| Crystal | Symmetry | Functional | Density of states within about 0.2 eV of the Fermi level [states/eV per atom] |
|---|---|---|---|
| orthorhombic Ti3Ir2NiInAl2 | Amm2, no. 38 | DFT-r2SCAN | 0.239 |